## a-HfO$_2$ functionalized with OH at 6.7 groups/nm², surface Hf atom (bonded to 6 O, and to O of the adsorbate; 3.1 Å below the adsorbate-free surface's top heavy atom) beside the adsorbed product of the step O-H* + AlMe2(OiPr) → O-AlMe(OiPr)* + CH4, surface coverage 0.84 nm⁻²
PBEsol ΔSCF on r²SCAN+rVV10 geometries results
remark: its lab check passed, but had no case like this; one small patch, and a learned potential made the glass; its calibration, in a metal, may not carry over; the product may have lower forms; less sure for a transition metal in a compound
core-level Hf 4f7/2 binding energy (from the vacuum level of the adsorbate-free surface, calibrated to one measured line): 20.70 eV

## reaction intermediate along the gas-phase insertion pathway from HfF$_4$ and SiHCl to Hf(SiHClF)F$_3$, on the singlet surface, new bonds made with the old ones still present
PW6B95-D3(BJ)//ωB97X-D3(BJ) results
remark: not checked against measurements
enthalpy at 298 K relative to the separated reactants: -115.2 kJ/mol

## wurtzite AlN (space group P6$_3$mc), silver-on-aluminum substitution (Ag$_{Al}$), charge -1, spin 1/2, about C3v symmetry, nucleus: Al with 4 N at 1.89 to 1.91 Å, 7.09 Å from the atom with the most spin
PBEsol on HSE06 geometries results
remark: the isotropic part lacks core polarization
isotropic ²⁷Al hyperfine coupling a: 8.86 MHz
axial ²⁷Al hyperfine coupling b (A∥ = a + 2b): 1.26 MHz

## hydroxylated α-Al2O3(1-102), with 4.1 terminal OH and 4.1 bridging OH per nm², after adsorbing 6.6 HCl per nm², removal of one surface atom as H2O(g), 1.22 nm² cell
rev-vdW-DF2//r²SCAN+rVV10 results
remark: not checked against measurements; a rebuilt layer, which a real surface needn't reach; an upper bound; the starting surface has a lower form
removal energy (at the easiest site found, with any ligands taken from the surface): 0.59 eV

## 4H-SiC:Mn (P63mc, [Mn] = 1.3×10²¹ cm⁻³, 2.78% of Si sites), periodic neutral impurity centers of 3m symmetry, pseudo-cubic site with a first shell of 4 C, pristine r2SCAN lattice vectors, non-SOC calculation
LAK on r²SCAN geometries results
remark: not checked against measurements; another form is close in energy, and other methods may prefer it
calculated mean energy of the lowest majority-spin Mn d level in the gap (above the valence band edge): 1.39 eV
calculated bottom of the lowest majority-spin Mn d level in the gap (above the valence band edge): 0.98 eV
calculated top of the lowest majority-spin Mn d level in the gap (above the valence band edge): 1.76 eV
filling of the lowest majority-spin Mn d level in the gap: 52 %
share on Mn of the lowest majority-spin Mn d level in the gap: 49 %

## a-HfOF$_2$, reaction Hf* + 4 F* + NH3(g) → Hf vacancy + HfF4(NH3)(g) at a top Hf atom (originally bonded to 6 F), surface unit cell of 1.39 nm²
ωB97M-V//r²SCAN+rVV10 results
remark: not checked against measurements; one site of one small amorphous model
overall reaction energy per atom removed: 1.95 eV

## (101) face of α-cristobalite (SiO$_2$) bearing 4.9 single silanols (≡Si–OH) per square nanometre, reaction Al-O-H* + SiH(NMe2)3 → Al-O-SiH(NMe2)2* + HNMe2 (next cycle's ligand exchange; following O-H* + AlMe3 → O-AlMe2* + CH4 and then O-AlMe2* + H2O → O-AlMe(OH)* + CH4 and then O-AlMe(OH)* + H2O → O-Al(OH)2* + CH4; the grafted Al is bonded to one O and one OH of the surface), 1.63 nm² surface cell
r²SCAN+rVV10 results
remark: the saddle covers only part of the step; the starting surface has a lower form; charges from the smooth valence density
Bader charge of the reacting Si atom at the transition state: 3.00 e
Bader charge of the reacting N atom at the transition state: -1.36 e

## bare Cu(110) surface, ordered monolayer of the carboxylic acid C13H26O2 (R-COOH → RCOO* + ½ H2, R = dodecyl), Γ = 3.72 molecules nm⁻², 1/cell
r²SCAN+rVV10 on rev-vdW-DF2 geometries results
remark: not checked against measurements; a thicker slab binds a little more weakly
reaction energy per molecule (from the uncoated surface and the gas, negative if favourable): -2.35 eV

## beta-Ga$_2$O$_3$ (space group C2/m), sodium-on-gallium substitution (Na$_{Ga}$), Ga site in a shell of 6 O, mean radius 2.00 Å, charge states +2 and +1 with net moments of 2 μB and 1 μB respectively
HISS results
remark: such values missed their lab check
emission width at 0 K (electron capture at charge +2): 0.60 eV

## aqueous cleavage of the Si-Si bond of Si(OSiH3)(SiH3)(OH)-SiH3 (a cluster model of silicon with oxygen) by F⁻, plus 3 explicit H2O, etchant conc. 1 M, proceeding associatively
ωB97M-V/C-PCM//B3LYP-D4 results
remark: this method missed its lab check; the change with temperature is unreliable
log10 of the Eyring rate per bond in s⁻¹ (80 °C, 1 mol/L of etchant): 6.5

## α-GaN, manganese–silicon defect pair (Mn$_{Ga}$–Si$_{Ga}$), charge 0, spin 5/2, about Cs symmetry, nucleus: Ga with 4 N at 1.91 to 1.96 Å, 3.2 Å from the atom with the most spin, mean of 2 alike
HSE06 results
remark: the isotropic part lacks core polarization
principal ⁶⁹Ga hyperfine value (smallest in size): 7.00 MHz
principal ⁶⁹Ga hyperfine value (middle in size): 7.75 MHz
principal ⁶⁹Ga hyperfine value (largest in size): 9.12 MHz

## the reaction CHCHCHCCCH* → CHCHCHCC* + CH* on Si-terminated hexagonal MoSi2(10-11)
rev-vdW-DF2 results
remark: not checked against measurements
reaction energy (each species adsorbed separately): -0.16 eV

## fluorinated anatase TiO2(101), with 5.2 terminal F and 5.2 bridging F per nm², C atom (bonded to 3 H and C; C-C 1.48 Å) of intact adsorbed acetylacetone (enol), coverage 0.86 per nm²
PBEsol ΔSCF on r²SCAN+rVV10 geometries results
remark: its lab check passed, but had no case like this; a bond of the surface opens
core-level C 1s binding energy (from the vacuum level of the adsorbate-free surface, calibrated to one measured line): 291.99 eV

## polar orthorhombic (Pca21) HfO2 with Ti on 12.5% of the cation sites, (111) film at +2% biaxial strain, one quasi-random Hf28Ti4O64 cell, lowest unconstrained path found for polarization reversal in 32 formula units
r²SCAN+rVV10 results
remark: the saddle is unconfirmed
volume per cation site (at the transition state): 34.46 Å³
calculated band gap (at the transition state): 3.77 eV

## (0001) face of beta-Si$_3$N$_4$ carrying 6.0 NH$_2$ sites and 6.0 NH sites per nm², band of the twist of NH2 bonded to Hf and Si (mixed with the rock of NH2 bonded to Hf and Si; the 3rd highest in wavenumber of 3 such; one mode per cell) at the reacting site after the step N-H* + HfBr4 → N-HfBr3* + HBr, 1.5 nm² supercell
rev-vdW-DF2 results
remark: such values missed their lab check in r2SCAN+rVV10; the product may have lower forms; less sure, as it couples to atoms that were held
harmonic wavenumber: 683 cm-1

## Si$_{0.5}$Ge$_{0.5}$(100): OH on each dimer Si, H on each dimer Ge, on alternate sides of the row, etch step (*GeH)(*Si)2Si(OH) + H2O(g) → (*GeH)(*Si)Si(OH)2 + *SiH (H2O breaking the Si-Si back bond), initial-state d(Si–O) = 1.66 Å, d(Si–Si) = 2.35, 2.37 Å, d(Si–Ge) = 2.47 Å, 1.22 nm² surface cell
r²SCAN+rVV10 results
remark: one random arrangement of the alloy
Si-O distance at the transition state (a bond that the reaction forms): 1.84 Å
Si-H distance at the transition state (a bond that the reaction forms): 2.12 Å
O-H distance at the transition state (a bond that the reaction breaks): 1.03 Å
Si-Si distance at the transition state (a bond that the reaction breaks): 3.12 Å
lower bound on the transition state's imaginary frequency: 188 cm-1

## Zn substituting for Si near the a-SiO$_2$/a-InGaZnO$_4$ interface, at a depth of 5.7 Å in amorphous SiO$_2$ from interface 2, 4-fold coordinated by O
r2SCAN results
remark: one site in one model; a metastable level in HSE06; includes a wider rearrangement of the stack; the same calculation in HSE06 missed its lab check
transition level above valence band of amorphous InGaZnO4 (-1/-2): 1.29 eV

## gas-phase ligand-exchange reaction MoOCl$_4$ + GeH$_4$ → MoH(O)Cl$_3$ + GeH$_3$Cl
ωB97X-D3(BJ) results
reaction entropy at 298 K and 1 bar: 32.1 J/(mol K)
zero-point contribution to the reaction enthalpy: 4.2 kJ/mol

## Ru(10$\bar{1}$0) with a terrace Cl density of 6.5 per nm², etch step *RuO3 + *Cl → RuO3Cl(g) (the Ru is an adatom, and takes Cl from the terrace), surface unit cell of 0.92 nm²
rev-vdW-DF2//r²SCAN+rVV10 results
remark: not checked against measurements; its electronic state is in doubt; r2SCAN+rVV10's magnetism here may be an artefact; the open-shell product is less sure
reaction energy (to the separated products): 5.13 eV
desorption energy of the gaseous product: 5.64 eV
desorption energy of the gaseous product (from its lowest adsorbed form found): 5.89 eV

## amorphous 5:1:6 indium-gallium-zinc oxide, O atom (bonded to 1 In, 1 Ga and 2 Zn; 3.49 Å from the defect) at an O vacancy (charge 0; the missing O was bonded to 4 Zn; nearest metals Zn at 1.6 Å, Zn at 1.6 Å, Zn at 1.7 Å, Zn at 2.1 Å and Ga at 3.5 Å)
HSE06 on r²SCAN geometries results
remark: such values missed their lab check; a learned potential made the glass
quadrupole coupling C_Q of ¹⁷O: 2.22 MHz

## Nb_2 cluster on the bare buckled-dimer Si(100) surface in its p(2×2) cell, lowest total energy among the structures sampled, no cluster-surface reaction
r²SCAN+rVV10 results
remark: this method missed its lab check; may include a change of the surface itself; rests on an intact structure that is metastable against reacting with the surface
energy per atom relative to the bulk metal: 0.98 eV
binding energy per atom against free atoms (positive if bound): 5.78 eV

## bare Pt(111) surface, ordered monolayer of the phosphonic acid C2H7O3P (R-PO(OH)2 → RPO3H* + ½ H2, R = ethyl), Γ = 5 molecules nm⁻², 1/cell
BEEF-vdW on rev-vdW-DF2 geometries results
remark: not checked against measurements
work function of the uncoated surface: 5.92 eV

## aqueous conversion of [Rh(C3H2O4)(H2O)4]⁺ (octahedral, singlet, ligand bound by 2 carboxyl O) to [Rh(C3H3O4)(OH)(H2O)4]⁺ (octahedral, singlet, ligand bound by 1 carboxyl O, protonated at carboxyl O), balanced by liquid water; ligand, in any protonation state: malonate
PBE0-D3(BJ)/SMD//B3LYP-D4 with no outer waters results
remark: not checked against measurements
standard Gibbs energy change at 25 °C: 24.2 kJ/mol

## amorphous Ga-Zn oxide (Ga:Zn = 5:1), O atom (bonded to 3 Ga; 2.20 Å from the defect) at interstitial H (charge +1; as a hydroxyl; nearest metals Ga at 2.3 Å, Ga at 2.8 Å, Ga at 2.9 Å, Zn at 2.9 Å and Ga at 3.1 Å)
r2SCAN results
remark: such values missed their lab check; a learned potential made the glass
quadrupole coupling C_Q of ¹⁷O: -2.20 MHz
field-gradient asymmetry η: 0.83